When a vanadium substitutional on tantalum in tetragonal AgCu₂TaSe₄ (space group #111) is calculated with r2SCAN+rVV10 with HSE06 band edges, the acceptor ionization energy (0/-) is 1.72 eV and the (0/-) thermodynamic transition level below the conduction band edge is 0.59 eV. We ran r²SCAN on S on N's site next to a vacancy of N in BN (space group F-43m) (remark: S_N–v_N can rearrange into a lower defect) and found that its (2+/+) thermodynamic transition level above the valence band edge is 2.65 eV. We ran r²SCAN on Al on C's site next to Ge on C's site in C (space group Fd-3m) and found that its (+/0) thermodynamic transition level above the valence band edge is 2.04 eV and its acceptor ionization energy (0/-) is 2.65 eV. When a silver vacancy (V_Ag) in tetragonal AgGaSiS₄ (space group #82) is calculated with DD-RSH-CAM (remark: further charges may be stable), the (+/-) thermodynamic transition level above the valence band edge is 0.48 eV and the (+/-) thermodynamic transition level below the conduction band edge is 3.79 eV. We ran HSE06 on a hafnium–carbon defect pair (Hf_Al–C_Al) in α-Al₂O₃ (space group #167) (remark: C_Al–Hf_Al(0) has rearranged away from the named sites) and found that its (2+/0) thermodynamic transition level above the valence band edge is 4.26 eV and its (2+/0) thermodynamic transition level below the conduction band edge is 3.85 eV. When a silicon vacancy (V_Si) in orthorhombic BaSiO₃ (space group #19) is calculated with r2SCAN with HSE06 band edges, the (-/2-) thermodynamic transition level above the valence band edge is 3.31 eV, the (-/2-) thermodynamic transition level below the conduction band edge is 3.07 eV, the (2-/4-) thermodynamic transition level above the valence band edge is 4.16 eV and the (2-/4-) thermodynamic transition level below the conduction band edge is 2.22 eV. We ran HSE06 on a gallium–aluminum defect pair (Ga_Ge–Al_Ge) in tetragonal GeO₂ and found that its acceptor ionization energy (0/-) is 0.24 eV, its (0/-) thermodynamic transition level below the conduction band edge is 3.50 eV, its (-/2-) thermodynamic transition level above the valence band edge is 0.84 eV and its (-/2-) thermodynamic transition level below the conduction band edge is 2.89 eV. We ran r2SCAN with HSE06 band edges on a tantalum substitutional on zirconium (Ta_Zr) in rhombohedral RbZr₂(PO₄)₃ (space group #167) and found that its (+/0) thermodynamic transition level above the valence band edge is 4.76 eV, its donor ionization energy (+/0) is 1.56 eV, its acceptor ionization energy (0/-) is 5.78 eV and its (0/-) thermodynamic transition level below the conduction band edge is 0.55 eV. We ran r2SCAN with HSE06 band edges on a chlorine substitutional on oxygen (Cl_O) in monoclinic CuNbO₃ (space group #12) (4i site at (0.32, 0, 0.98)) (remark: further charges may be stable) and found that its (+/0) thermodynamic transition level above the valence band edge is 1.75 eV and its donor ionization energy (+/0) is 0.45 eV. When a lanthanum interstitial (Laᵢ) in tetragonal La₂MoO₆ (space group #142) is calculated with r2SCAN with HSE06 band edges, the (3+/2+) thermodynamic transition level above the valence band edge is 2.53 eV, the (3+/2+) thermodynamic transition level below the conduction band edge is 1.48 eV, the (2+/+) thermodynamic transition level above the valence band edge is 2.77 eV, the (2+/+) thermodynamic transition level below the conduction band edge is 1.23 eV, the (+/0) thermodynamic transition level above the valence band edge is 3.05 eV and the donor ionization energy (+/0) is 0.95 eV. When C on N's site in ScAlN2 (space group Pmc21) (site 2a at 0 0.18 0.56) is calculated with r2SCAN with HSE06 band edges, the (+/0) thermodynamic transition level above the valence band edge is 0.94 eV, the donor ionization energy (+/0) is 3.28 eV, the acceptor ionization energy (0/-) is 1.65 eV and the (0/-) thermodynamic transition level below the conduction band edge is 2.57 eV. When Li on Be's site in Be2TeS (space group I-42d) is calculated with DD-RSH-CAM (remark: further charges may be stable), the acceptor ionization energy (0/-) is 0.68 eV and the (0/-) thermodynamic transition level below the conduction band edge is 2.65 eV. We ran r²SCAN on Nb on Ti's site next to a vacancy of Ti in anatase TiO2 (space group I41/amd) (remark: the host may rearrange around Nb_Ti–v_Ti(+2); the host may rearrange around Nb_Ti–v_Ti(+1)) and found that its (2+/+) thermodynamic transition level above the valence band edge is 0.20 eV. When Te vacancy in AgAl3As2Te2 (space group P-4m2) is calculated with r2SCAN+rVV10 with HSE06 band edges (remark: further charges may be stable), the acceptor ionization energy (0/-) is 0.75 eV, the (0/-) thermodynamic transition level below the conduction band edge is 0.78 eV, the (-/2-) thermodynamic transition level above the valence band edge is 1.35 eV and the (-/2-) thermodynamic transition level below the conduction band edge is 0.19 eV. When a sulfur vacancy (V_S) in tetragonal LaBiCu₂O₂S₂ (space group #99) (at (0, 0, 0.51), Wyckoff 1a) is calculated with HSE06 (remark: further charges may be stable), the (2+/0) thermodynamic transition level above the valence band edge is 0.74 eV and the (2+/0) thermodynamic transition level below the conduction band edge is 0.67 eV. We ran r²SCAN on interstitial H next to interstitial O in β-Ga2O3 (space group C2/m) and found that its (2+/+) thermodynamic transition level above the valence band edge is 0.08 eV and its (+/-) thermodynamic transition level above the valence band edge is 1.63 eV. When Zr on La's site in LaInGeS4 (space group P21) is calculated with DD-RSH-CAM (remark: further charges may be stable), the (+/-) thermodynamic transition level above the valence band edge is 1.58 eV and the (+/-) thermodynamic transition level below the conduction band edge is 0.88 eV. We ran r2SCAN+rVV10 with HSE06 band edges on a lithium substitutional on magnesium (Li_Mg) in tetragonal ordered Mg₀.₂Cd₀.₈Te (space group #119) and found that its acceptor ionization energy (0/-) is 0.07 eV and its (0/-) thermodynamic transition level below the conduction band edge is 1.79 eV. When a copper vacancy (V_Cu) in tetragonal Cu₂CdSnTe₄ (space group #121) is calculated with HSE06, the acceptor ionization energy (0/-) is 0.04 eV and the (0/-) thermodynamic transition level below the conduction band edge is 0.67 eV. When a fluorine substitutional on selenium (F_Se) in cubic BiRhSe (space group #198) is calculated with r2SCAN with HSE06 band edges (remark: further charges may be stable), the (+/0) thermodynamic transition level above the valence band edge is 0.68 eV and the donor ionization energy (+/0) is 0.02 eV. We ran HSE06 on a strontium interstitial (Srᵢ) in tetragonal Sr₃GeO₅ (space group #130) (remark: further charges may be stable) and found that its (2+/0) thermodynamic transition level above the valence band edge is 3.21 eV and its (2+/0) thermodynamic transition level below the conduction band edge is 1.42 eV. When Cs vacancy in cubic perovskite CsCaF3 (space group Pm-3m) is calculated with r2SCAN with HSE06 band edges (remark: further charges may be stable), the acceptor ionization energy (0/-) is 1.95 eV and the (0/-) thermodynamic transition level below the conduction band edge is 7.29 eV. When a zirconium substitutional on bismuth (Zr_Bi) in monoclinic Bi₂Se₃ (space group #12) (4i site at (0.23, 0, 0.7)) is calculated with DD-RSH-CAM, the (+/0) thermodynamic transition level above the valence band edge is 0.80 eV and the donor ionization energy (+/0) is 0.00 eV. When Se vacancy in Cd4TeSeS2 (space group I-42m) is calculated with HSE06 (remark: further charges may be stable), the (2+/0) thermodynamic transition level above the valence band edge is 1.03 eV and the (2+/0) thermodynamic transition level below the conduction band edge is 0.57 eV.